Computed values

a hexagonal germania(0001) slab (9.5 Å film) was studied in DFT (PBEsol), where its valence band maximum below the vacuum level equals 8.24 eV.
Within DFT (PBE), an AgYTe$_{2}$(100) slab [P$\bar{4}$2$_{1}$m, no. 113] (13.8 Å film) is found to have a valence band maximum below the vacuum level of 5.27 eV.
Within HSE06@PBE, the (100) surface of CdZn2S2Se [Imm2] (5.9 Å film) is found to have a valence band maximum below the vacuum level of 6.46 eV.
Within r2SCAN+rVV10, the (110) surface of thortveitite-type Cd2As2O7 [C2/m] (16.4 Å film) is found to have a valence band maximum below the vacuum level of 7.58 eV.